{"compound": "orthorhombic SrPtAuAl5(100)", "space_group": "#44", "system": "8.2 Å film", "method": "DFT-PBEsol", "remark": "doubtful", "density of states within about 0.2 eV of the Fermi level [states/eV per atom]": 0.515}